First-principles data

Compound  Symmetry  Case  Method  Remark  Energy of substitution [eV]
YAg8Al4  C2/m  Pb substituting for Ag (12-fold site), 1 in 16  r2SCAN  doubtful: it includes the strain energy of another functional's geometry  1.17
trigonal Nb3V8Mo  P3m1  substitutional Zr impurity at the Nb site (next to 4 Nb and 12 V), site fraction 1/9  PBEsol  -  0.32
chalcopyrite CuBS2  -  substitutional As impurity at the Cu site, site fraction 1/10  GAM  doubtful: it includes the strain energy of another functional's geometry  3.45
Ba2AuS3  C2/m  Bi substituting for Au, 1 in 5  HSE06  doubtful: it includes the strain energy of another functional's geometry  0.41
SrCa2Zn2  C2/m  Ba substituting for Sr, 1 in 5  vdW-DF2  doubtful: it includes the strain energy of another functional's geometry  0.14
hexagonal Zr2Co12P7  P-6  substitutional Nb impurity at the Zr site (18-fold site), site fraction 1/4  optPBE-vdW  doubtful: it includes the strain energy of another functional's geometry  1.51
tetragonal Fe2NiGa  I4/mmm  substitutional Hg impurity at the Ga site, site fraction 1/9  mBEEF  doubtful: it includes the strain energy of another functional's geometry  1.89
monoclinic indium disilicate  C2/m  substitutional W impurity at the Si site, site fraction 1/6  LDA  doubtful: it includes the strain energy of another functional's geometry  5.33
WMo3P6As2  Cm  Si substituting for P (site 2 of 6), 1 in 18  PBEsol  -  0.59
tetragonal Pd6ZnBi  P4/mmm  substitutional Sb impurity at the Bi site, site fraction 1/4  r2SCAN  -  -0.56
monoclinic MgCu2SiS3Se  Cm  substitutional As impurity at the S site (site 2 of 2), site fraction 1/12  PBEsol  -  2.06
tetragonal BaAg2Zn2  I4/mmm  substitutional Li impurity at the Zn site, site fraction 1/10  HSE06  -  0.05